{"formula": "HgS2SeZn2", "sg": "P3m1, #156", "xc": "DFT (PBEsol)", "bulk elastic modulus [GPa]": 66}
{"formula": "MnPt3Sb8", "sg": "R-3, #148", "xc": "MACE-MPA-0 (machine-learned potential)", "remark": "not the ground state", "bulk elastic modulus [GPa]": 67}
{"formula": "CGa6Hf10", "sg": "P-31m, #162", "xc": "DFT (PBEsol)", "bulk elastic modulus [GPa]": 134}
{"formula": "Rh2RuZr3", "sg": "P-3m1, #164", "xc": "PET-OMAD-S (machine-learned potential)", "bulk elastic modulus [GPa]": 173}
{"formula": "SrAgO2", "sg": "C2/m", "xc": "DFT (PBEsol)", "bulk elastic modulus [GPa]": 92}
{"formula": "Cu2ZnCl4", "sg": "I-42m", "xc": "PET-OMat-S (machine-learned potential)", "bulk elastic modulus [GPa]": 22}
{"formula": "As2BiGa4P", "sg": "P-42m, #111", "xc": "SG4", "bulk elastic modulus [GPa]": 63}
{"formula": "B2C2Sr", "sg": "I4/mcm, #140", "xc": "DFT (r2SCAN)", "bulk elastic modulus [GPa]": 135}
{"formula": "C3Si7Sn2", "sg": "Cm, #8", "xc": "PET-OMat-S (machine-learned potential)", "bulk elastic modulus [GPa]": 100}
{"formula": "As4Au3Ba4Cu", "sg": "Imm2, #44", "xc": "MACE-MPA-0 (machine-learned potential)", "bulk elastic modulus [GPa]": 52}
{"formula": "BaLa2Mg3", "sg": "P4/mmm, #123", "xc": "DFT (PBEsol)", "bulk elastic modulus [GPa]": 28}
{"formula": "ordered TiNi6Al0.5Ga0.5", "sg": "I4/mmm, #139", "xc": "PET-OMat-S (machine-learned potential)", "bulk elastic modulus [GPa]": 186}